According to r2SCAN, SmPdZn in P-62m, No. 189 has a DOS within ~0.2 eV of E_F of 1.237 states/eV per atom, a spin polarization near the Fermi level of 67.61 % and a largest local spin magnetic moment μ_spin of 5.333 μB.
According to WC, TiW2(001) in I4/mmm, No. 139 (4.7 Å film) has a DOS within ~0.2 eV of E_F of 0.992 states/eV per atom.
At the r2SCAN level, W3CrB4(010) in Imm2, No. 44 (7.7 Å film) (remark: doubtful) shows a DOS within ~0.2 eV of E_F of 0.490 states/eV per atom, a spin polarization near the Fermi level of 5.57 % and a largest local spin magnetic moment μ_spin of 2.697 μB.
According to HSE06, the (111) surface of EuPd3 in Pm-3m (9.5 Å film) has a DOS within ~0.2 eV of E_F of 0.362 states/eV per atom, a spin polarization near the Fermi level of 33.08 % and a largest local spin magnetic moment μ_spin of 6.940 μB.
According to r2SCAN, Ti2PtAgAl2(11-20) in P-6m2, No. 187 (4.4 Å film) has a DOS within ~0.2 eV of E_F of 1.254 states/eV per atom.
According to LDA, LaScIn(100) in P4/nmm, No. 129 (9.4 Å film) (remark: doubtful: the cells may differ in a second way, such as a distortion that only some of them made, so their differences needn't come from the stated change) has a DOS within ~0.2 eV of E_F of 1.455 states/eV per atom.
At the HSE06 level, the (100) surface of FeIr2Ni in I-4m2 (7.3 Å film) shows a DOS within ~0.2 eV of E_F of 0.382 states/eV per atom, a spin polarization near the Fermi level of -22.78 % and a largest local spin magnetic moment μ_spin of 3.510 μB.
At the r²SCAN+SOC level, TiTa8 in I4/mmm, No. 139 shows a DOS within ~0.2 eV of E_F of 1.483 states/eV per atom.
At the r2SCAN level, CrAl4(110) in I4/m, No. 87 (9.1 Å film) shows a DOS within ~0.2 eV of E_F of 0.459 states/eV per atom, a spin polarization near the Fermi level of 4.08 % and a largest local spin magnetic moment μ_spin of 3.205 μB.
According to r2SCAN, BaAgF6(010) in C2/m, No. 12 (11.5 Å film) has a DOS within ~0.2 eV of E_F of 0.389 states/eV per atom.
According to r2SCAN, a (10-11) film of Fe3AlGe (about 8 Å thick (on the ordered crystal's own axes)) has a DOS within ~0.2 eV of E_F of 0.612 states/eV per atom, a spin polarization near the Fermi level of -32.14 % and a largest local spin magnetic moment μ_spin of 2.733 μB.
According to PBEsol+SOC, Heusler GdCu2In has a DOS within ~0.2 eV of E_F of 0.374 states/eV per atom, a largest local spin magnetic moment μ_spin of 6.771 μB and a maximum on-site orbital magnetic moment (absolute value) of 0.033 μB.
According to LDA, the (110) surface of TiRhCoSn in F-43m (8.7 Å film) (remark: not the ground state) has a DOS within ~0.2 eV of E_F of 0.822 states/eV per atom and a largest local spin magnetic moment μ_spin of 0.001 μB.
According to r2SCAN, U2Ir2In in P4/mbm, No. 127 has a DOS within ~0.2 eV of E_F of 1.163 states/eV per atom, a spin polarization near the Fermi level of 42.30 % and a largest local spin magnetic moment μ_spin of 1.805 μB.
According to r²SCAN+SOC, the (110) surface of VPt in P4/mmm (17.0 Å film) has a DOS within ~0.2 eV of E_F of 0.825 states/eV per atom.
At the PBEsol level, YB2C(010) in Pbam, No. 55 (6.8 Å film) shows a DOS within ~0.2 eV of E_F of 0.349 states/eV per atom.
According to MS-PBEl, Pt2Sn(100) in I4/mmm, No. 139 (9.8 Å film) has a DOS within ~0.2 eV of E_F of 0.437 states/eV per atom.
At the HISS level, a (100) film of HfTiC2 (about 10 Å thick ({110} on the underlying cubic axes)) shows a DOS within ~0.2 eV of E_F of 0.198 states/eV per atom.
According to r2SCAN, Ti2CoIn in C2/m, No. 12 has a DOS within ~0.2 eV of E_F of 0.809 states/eV per atom.
According to r2SCAN, Cu4MnSe4(001) in I-42m, No. 121 (22.2 Å film) has a DOS within ~0.2 eV of E_F of 0.470 states/eV per atom, a spin polarization near the Fermi level of 56.28 % and a largest local spin magnetic moment μ_spin of 3.864 μB.
According to r²SCAN+SOC, Ag3Sn4(001) in C2/m, No. 12 (16.6 Å film) (remark: doubtful) has a DOS within ~0.2 eV of E_F of 0.378 states/eV per atom.
According to PBEsol, Nb2Ru(001) in I4/mmm, No. 139 (19.1 Å film) has a DOS within ~0.2 eV of E_F of 1.284 states/eV per atom.
At the PBEsol level, a (101) film of Ca2LaAu2 (about 8 Å thick (on the ordered crystal's own axes), with Sr for the outermost Ca) shows a DOS within ~0.2 eV of E_F of 0.915 states/eV per atom.
According to r²SCAN+SOC, the (001) surface of CrB-type SrGe in Cmcm (10.3 Å film) has a DOS within ~0.2 eV of E_F of 0.328 states/eV per atom.